ZnCd₃Mg₂Te₆ (P4̄m2, #115), neutral Mg vacancy, 24-atom simulation cell | PBEsol (remark: doubtful) | total spin moment per cell: 0.416 μB | highest spin magnetic moment among all atomic sites: 0.060 μB
Al₂GaAs₃ (Cmc2₁, #36), neutral Ga vacancy, 72-atom simulation cell | LDA (remark: doubtful: the moment doesn't fit the electron count, so bands are partly filled on this k-mesh) | total spin moment per cell: 1.325 μB | highest spin magnetic moment among all atomic sites: 0.475 μB
Bi₂ZnF₈ (C2/m, #12), S at the F position (next to 1 Bi and 1 Zn), site fraction 1/32 | r²SCAN+D4 | total spin moment per cell: 1 μB | highest spin magnetic moment among all atomic sites: 0.663 μB
RhFe₄Cr (F4̄3m, #216), Au at the Rh position, site fraction 1/4 | HSE06 (remark: doubtful) | total spin moment per cell: 65.2 μB
Sn₂ZrO₆ (P3̄1m, #162), Sc at the Zr position, site fraction 1/6 | DSH | total spin moment per cell: 1 μB | highest spin magnetic moment among all atomic sites: 0.124 μB
tungstenite (WS₂) (P6₃/mmc, #194), Ru at the W position, site fraction 1/8 | r²SCAN0 | total spin moment per cell: 2 μB | highest spin magnetic moment among all atomic sites: 0.901 μB
Al₃MnSc₃Si₂ (P31m, #157), neutral Sc vacancy, 27-atom simulation cell | PBEsol (remark: not the ground state; doubtful) | total spin moment per cell: 5.717 μB
NbFeBa₂O₆ (P4/mmm, #123), Hf at the Nb position, site fraction 1/4 | PBEsol (remark: not the ground state; doubtful) | total spin moment per cell: 16.06 μB
Ga₃NPAs (P3m1, #156), neutral As vacancy (site 1 of 2), 36-atom simulation cell | r²SCAN+D3(BJ) (remark: doubtful: the moment doesn't fit the electron count, so bands are partly filled on this k-mesh) | total spin moment per cell: 1.111 μB | highest spin magnetic moment among all atomic sites: 0.186 μB
MnY₂AsO₈ (I4̄m2, #119), neutral O vacancy (next to 1 As), 36-atom simulation cell | r2SCAN | total spin moment per cell: 6 μB | highest spin magnetic moment among all atomic sites: 1.540 μB
ferroelectric TaLiO₃ (R3c, #161), Sc at the Li position, site fraction 1/8 | r²SCAN+rVV10 (remark: doubtful: the moment doesn't fit the electron count, so bands are partly filled on this k-mesh) | total spin moment per cell: 0.741 μB | highest spin magnetic moment among all atomic sites: 0.121 μB
Co₃MnLa₂As₄ (P4̄m2, #115), Ge at the As position (site 2 of 3), site fraction 1/16 | r²SCAN+rVV10 (remark: not the ground state) | total spin moment per cell: 21.32 μB
Al₃GaIn₂As₆ (P3m1, #156), neutral Al vacancy (site 1 of 3), 36-atom simulation cell | r²SCAN+rVV10 (remark: doubtful) | total spin moment per cell: 0.333 μB | highest spin magnetic moment among all atomic sites: 0.033 μB
Sr₂ZnAsBi (P2₁/m, #11), neutral Zn-on-Bi antisite defect, 30-atom simulation cell | r2SCAN (remark: doubtful: the moment doesn't fit the electron count, so bands are partly filled on this k-mesh) | total spin moment per cell: 0.833 μB | highest spin magnetic moment among all atomic sites: 0.054 μB
CrKS₂O₈ (P3̄, #147), Se at the S position, site fraction 1/6 | optB88-vdW+U | total spin moment per cell: 9 μB | highest spin magnetic moment among all atomic sites: 2.925 μB
TlCrOsO6 (P312), neutral Tl interstitial, 27-atom cell | PBEsol (remark: doubtful: the moment doesn't fit the electron count, so bands are partly filled on this k-mesh) | total spin moment per cell: 9.852 μB | highest spin magnetic moment among all atomic sites: 1.878 μB
hexagonal CdTe, Co at the Cd position, site fraction 1/18 | PBEsol+SOC | total spin moment per cell: 2.969 μB | highest spin magnetic moment among all atomic sites: 2.121 μB | maximum absolute m_orb over all atomic sites: 0.200 μB
corundum-type In₂S₃, Na at the In position, site fraction 1/12 | r2SCAN | total spin moment per cell: 2.002 μB | highest spin magnetic moment among all atomic sites: 0.343 μB
Ca₂SrTeO₆ (R3̄, #148), H at the O position, site fraction 1/18 | r2SCAN | total spin moment per cell: 1 μB | highest spin magnetic moment among all atomic sites: 0.139 μB
CaSiN2 (I-42d), Bi substituting for Si, 1 in 16 | r²SCAN+D3(BJ)-ATM | total spin moment per cell: 1 μB | highest spin magnetic moment among all atomic sites: 0.147 μB
Zn₂MgSe₃ (I4̄m2, #119), Cu at the Mg position, Cu doping level: 11.1% | PBEsol (remark: doubtful: the moment doesn't fit the electron count, so bands are partly filled on this k-mesh) | total spin moment per cell: 0.500 μB | highest spin magnetic moment among all atomic sites: 0.144 μB
TlBr₂I (C2/m, #12), Se at the Br position, site fraction 1/16 | PBEsol+SOC (remark: doubtful: the moment doesn't fit the electron count, so bands are partly filled on this k-mesh) | total spin moment per cell: 0.594 μB | highest spin magnetic moment among all atomic sites: 0.188 μB | maximum absolute m_orb over all atomic sites: 0.008 μB
La4Ni3O8 (I4/mmm) | PBEsol | total spin moment per cell: 1.976 μB | highest spin magnetic moment among all atomic sites: 0.346 μB
AlGaZnS₄ (I4̄, #82), Cu at the Zn position, site fraction 1/5 | r2SCAN | total spin moment per cell: 1 μB | highest spin magnetic moment among all atomic sites: 0.406 μB